elementary step AlH(CH3)2* + * → AlH(CH3)* + CH3* on Al-terminated Ni2Al3(10-11) by rev-vdW-DF2 (remark: this method missed its lab check) → activation barrier from the adsorbed reactant 0.18 eV, energy of the transition state relative to the gas-phase reactant -1.64 eV
Sn-doped monoclinic HfO2 (P21/c) with 6.25% of cation sites substituted, +2% biaxial strain relative to the polar phase's (001) plane, lowest-energy orientation for this phase, one Hf30Sn2O64 SQS cell by HSE06 on r2SCAN+rVV10 geometries (remark: not checked against measurements) → highest filled level relative to the polar Pca21 film's (aligned at the anions) 0.09 eV, lowest empty level relative to the polar Pca21 film's (aligned at the anions) -0.09 eV
regular Hf atom (as a self-trapping site) near the interface of HfO2/SiO2 on Si(001) (model 2), 0.5 Å into the amorphous SiO2 from interface 2, the first interface of SiO2 with HfO2, at a site bonded to 5 O, Fermi level at the VBM of Si by HISS (remark: one site in one model; not checked against measurements) → formation energy from the neutral site as built (charge 0) 0.00 eV
aqueous cleavage of the Si-Si bond of SiH(OH)-Si on an edge of a ten-atom silicon cage capped with H, as on a (100) face (a cluster model of silicon), by HF with H3O⁺, with 3 extra waters treated explicitly, 1 mol L⁻¹ preassembled etchant, via an associative path other than the lowest path identified by r2SCAN-D4/SMD//B3LYP-D4 (remark: this method missed its lab check) → Gibbs energy barrier at 25 °C (largest rise from the reactants or any minimum reached first) 106.7 kJ/mol
amorphous Ga-Zn mixed oxide with a molar Ga-to-Zn ratio of 5:1, Ga atom (bonded to 5 O; 3.27 Å from the defect) at an O vacancy holding two H (charge 0; as two H on metals; the missing O was bonded to 3 Ga; nearest metals Ga at 1.9 Å, Ga at 2.1 Å, Ga at 2.6 Å, Ga at 3.0 Å and Ga at 3.4 Å) by r2SCAN meta-GGA (remark: not checked against measurements; a learned potential made the glass; with the core hole its sign may differ) → initial-state Ga 1s binding-energy shift (relative to its element's mean in the defect-free film) -0.08 eV, initial-state Ga 1s binding-energy shift (relative to the same atom without the defect) 0.07 eV
zircon-type ZrSiO4, Ge(Zr) by G0W0@r2SCAN + r2SCAN relaxation energies (remark: the host's gap may be too narrow; not converged with the cell's size; not checked against measurements) → transition level above valence band (0/-2) 4.12 eV
Si-I, F(i)-Zn(Si), overall spin moment 1 μB when the defect charge is 0, 0 μB when it is -1 by r2SCAN meta-GGA (remark: the carrier changes its orbital on the way; from an extrapolated curve; such barriers missed their lab check, and real ones can be far lower) → classical capture barrier from the configuration-coordinate curves (electron capture at charge 0) 0.24 eV, Marcus capture barrier (electron capture at charge 0) 0.34 eV, Marcus capture barrier (hole capture at charge -1) 0.04 eV
gas-phase abstraction Sc(Me-amd)3 + OH → Sc(CH3NC(CH2)NCH3)(Me-amd)2 + H2O, Me-amd: N,N'-dimethylacetamidinate by ωB97X-D3(BJ) → activation entropy at 298 K and 1 bar (from separated reactants, doublet path) -167.7 J/(mol K), zero-point contribution to the activation enthalpy (from separated reactants, doublet path) -0.2 kJ/mol